First-principles data

crystal; symmetry; system; measured; functional; remark; result
Sc2CuAu; Fm-3m, No. 225; (110) slab, Sc2CuAu-terminated, with Sc2CuAu beneath; -; r2SCAN; -; half the trace of the surface stress tensor (tensile positive) 1.9 N/m
In2HfF6; P-3m1, No. 164; (0001) slab, In-terminated, with 3 F beneath; -; r2SCAN+rVV10; -; γ_surf 0.15 J/m²
V4MoFe; P4/mmm, No. 123; (001) slab, V-terminated, with V and Fe beneath and, on the other side, Mo-terminated, with V beneath; -; r2SCAN; -; "surface energy averaged over both terminations 3.14 J/m²; mean direction-averaged surface stress (tensile positive) 3.0 N/m"
Ca4Nb2O9; P21/c, No. 14; (001) slab, terminated by a half layer of O, with CaO beneath, from the bulk band edges; -; HSE06; -; electron affinity χ 2.70 eV
monoclinic Cu2GeS3; Cc, No. 9; electron self-trapping; -; r2SCAN; no self-trapped carrier was found; self-trapping energy EST 0.00 eV
Ba5ZrN4F2; Amm2, No. 38; (100) slab, Ba2N-terminated, with ZrN2 beneath, from the bulk band edges; -; HSE06; The ionisation energy lies outside the usual range, so it may be wrong; valence band maximum below the vacuum level 2.03 eV
pyrite CuTe2; -; neutral Te vacancy defect, μ_Te at the Te-rich limit; -; r2SCAN; -; "unrelaxed formation energy E_f 1.11 eV; change in total magnetic moment 0.0 μ_B"
LaIr3Si7; R-3c, No. 167; (0001) slab, terminated by a half layer of La, with 3 Si beneath; -; r2SCAN; -; γ_surf 1.70 J/m²
Ga2TeS2; I41md, No. 109; F at the Te position; -; r2SCAN+rVV10 with HSE06 band edges; -; "E(+1/0) - E_VBM 1.32 eV; E_CBM - E(+1/0) 1.70 eV; E(0/−1) - E_VBM 1.55 eV; E_CBM - E(0/−1) 1.47 eV"
hcp Zn; P63/mmc; (10-11) surface, ending in Zn over Zn; Zn (P63/mmc): mean surface energy 0.83 J/m² (solid at melting point); r2SCAN; -; γ_surf 0.94 J/m²
BaAg2S2; P-3m1, No. 164; Cl at the S position; -; r2SCAN with HSE06 band edges; -; "E(+1/0) - E_VBM 1.95 eV; E_CBM - E(+1/0) 0.01 eV"
Ca3VN3; Cmcm; Si on N's site, site 8g at 0.19 0.62 0.25; -; r2SCAN with HSE06 band edges; -; "no-phonon line energy for hole trapping by the defect in charge state -1 1.04 eV; lattice relaxation energy for hole capture by the -1 charge state 0.27 eV; mean phonon energy ħω for hole capture at q = -1 60 meV; S (Huang–Rhys, lower bound) for h⁺ capture at q = -1 4.5; classical barrier height Eb for nonradiative h⁺ capture at q = -1 0.54 eV; vertical emission energy for radiative hole capture by the -1 state 0.77 eV"
monoclinic HfO2; -; defect pair of Y at the Hf position and C at the O position; -; HSE06; "C_O–Y_Hf(+5) has rearranged away from the named sites; C_O–Y_Hf(+5) may not be converged"; total magnetization for charge state q = +5 0 μ_B
O3-KCrO2; -; (10-14) slab, O-terminated, with KCr beneath, from the bulk band edges; -; r2SCAN+U; -; valence band maximum below the vacuum level 2.98 eV
ordered Cd0.5Zn0.5Se; I-42d, No. 122; Zn vacancy defect; -; r2SCAN+rVV10 with HSE06 band edges; further charges may be stable; "number of unpaired electrons in the +2 charge state 0.00; number of unpaired electrons in the -1 charge state 1; number of unpaired electrons in the -2 charge state 0.00"
Y2Mo4O15; P21/c, No. 14; neutral O vacancy defect, Wyckoff 4e, x = 0.05, y = 0.03, z = 0.29, oxygen-rich growth conditions; -; r2SCAN; -; defect formation energy 4.87 eV